Simulation summary

EuRhAsH (#129) by r²SCAN -> density 8.32 g/cm³, energy above competing phases -41 meV/atom, cohesive energy 4.13 eV/atom, states at Fermi level 0.45 per eV per atom
Ag3F8 (#2) by r²SCAN -> density 4.69 g/cm³, energy above competing phases 35 meV/atom, cohesive energy 2.61 eV/atom
AgFeIn4O8 (#216) by r²SCAN+U -> density 6.65 g/cm³
sodium orthoborate (#63) by GGA-PBE -> density 2.47 g/cm³, energy above competing phases 40 meV/atom, cohesive energy 4.62 eV/atom